fluorine interstitial near the heterointerface of an amorphous Al2O3 film on amorphous InGaZn4O7, within amorphous Al2O3, 5.3 Å off interface 1, attached to 2 Al in charge state q = +1, to 1 Al in charge state q = -1
functional: HSE06
remark: one site in one model; the glass itself may hold the carrier; includes a wider rearrangement of the stack; involves a charge at which the stack's own anions bond to each other; its depth differs with its charge; this method missed its lab check
transition level above valence band of amorphous InGaZn4O7 (+1/-1): 0.97 eV
transition level below conduction band of amorphous InGaZn4O7 (+1/-1): 1.51 eV
transition level above valence band of amorphous Al2O3 (+1/-1): 1.12 eV
transition level below conduction band of amorphous Al2O3 (+1/-1): 4.32 eV

near-interface In_Hf in an a-HfO2/a-InGaZn4O7 stack, layer: amorphous HfO2, distance from interface 2: 6.0 Å, bonded atoms: 6 O
functional: HISS
remark: one site in one model; a metastable level in HSE06; the same calculation in HSE06 missed its lab check
transition level above valence band of amorphous InGaZn4O7 (0/-1): 1.78 eV